Computed values

formula, space group, system, method, remark, result
trigonal NTa2, No. 162, "interstitial F (F_i) diffusion, along the fastest axis, which lies in the (001) plane, F2 pressure of 1 bar, dilute-solution approximation, ignoring compound phases", r2SCAN+rVV10 + harmonic transition-state theory on rescaled r2SCAN geometries and vibrations, "not checked against measurements; reaching this path from the most stable site may cost more; beyond the dilute limit, so only a formal value", "log10 P (permeability in atoms/m/s, T = 100 °C) 11.3; log10 P (permeability in atoms/m/s, T = 400 °C) 14.1"
cubic Ni3Si, No. 221, "interstitial H (H_i) diffusion, in H2 at 1 bar, quantum tunnelling not included, treated as a dilute solid solution with no compound phases", PBEsol + harmonic transition-state theory on rescaled r2SCAN geometries and vibrations, not checked against measurements, "log10 P (permeability in atoms/m/s, T = 800 °C) 14.8"
cubic Rh, No. 225, "interstitial Cl (Cl_i) diffusion, exposed to HCl and H2 at 1 bar each, extrapolated from infinite dilution, ignoring compound formation", PBEsol + harmonic transition-state theory on rescaled r2SCAN geometries and vibrations, "not checked against measurements; the small cell strains the interstitial, raising its energy; the small cell strains the saddle, raising its energy", "log10 P (permeability in atoms/m/s, T = 100 °C) -87.9; log10 P (permeability in atoms/m/s, T = 400 °C) -41.1; log10 P (permeability in atoms/m/s, T = 800 °C) -19.4"
tetragonal AlTi, No. 123, "interstitial O (O_i) diffusion, along the fastest axis, almost isotropic, O2 pressure of 1 bar, dilute-solution approximation, compound formation neglected", r2SCAN+rVV10 + harmonic transition-state theory on rescaled r2SCAN geometries and vibrations, "not checked against measurements; run without spin, though r2SCAN would give the crystal moments; a lower path may have been missed; reaching this path from the most stable site may cost more; beyond the dilute limit, so only a formal value", "log10 P (permeability in atoms/m/s, T = 100 °C) 50.9; log10 P (permeability in atoms/m/s, T = 400 °C) 36.3; log10 P (permeability in atoms/m/s, T = 800 °C) 29.6"
cubic AlOs, No. 221, "interstitial F (F_i) diffusion, exposed to HF and H2 at 1 bar each, extrapolated from infinite dilution, ignoring compound formation", r2SCAN+rVV10 + harmonic transition-state theory on rescaled r2SCAN geometries and vibrations, not checked against measurements, "log10 P (permeability in atoms/m/s, T = 100 °C) -40.2; log10 P (permeability in atoms/m/s, T = 400 °C) -14.3; log10 P (permeability in atoms/m/s, T = 800 °C) -2.2"
NiAl, Pm-3m, "Cl migration by the interstitial mechanism, under 1 bar of Cl2, as if the solution stayed dilute and no compound formed", PBEsol + harmonic transition-state theory on rescaled r2SCAN geometries and vibrations, "not checked against measurements; the small cell strains the interstitial, raising its energy; the small cell strains the saddle, raising its energy", "log10 P (permeability in atoms/m/s, T = 100 °C) -56.0; log10 P (permeability in atoms/m/s, T = 400 °C) -23.1; log10 P (permeability in atoms/m/s, T = 800 °C) -7.8"
cubic Cu, No. 225, "interstitial Ar (Ar_i) diffusion, at rest Ar takes a site of Cu and pushes that atom out, under 1 bar of Ar, as if the solution stayed dilute and no compound formed", r2SCAN + harmonic transition-state theory, "not checked against measurements; the small cell strains the interstitial, raising its energy; the small cell strains the saddle, raising its energy; reaching this path from the most stable site may cost more", "log10 P (permeability in atoms/m/s, T = 100 °C) -114.4; log10 P (permeability in atoms/m/s, T = 400 °C) -56.2; log10 P (permeability in atoms/m/s, T = 800 °C) -29.2"
Mo, Im-3m, "S migration by the interstitial mechanism, under 1 bar of S2, as if the solution stayed dilute and no compound formed", r2SCAN + harmonic transition-state theory, not checked against measurements; the barrier differs much at the rougher settings that chose the path, "log10 P (permeability in atoms/m/s, T = 100 °C) -32.7; log10 P (permeability in atoms/m/s, T = 400 °C) -10.7; log10 P (permeability in atoms/m/s, T = 800 °C) -0.5"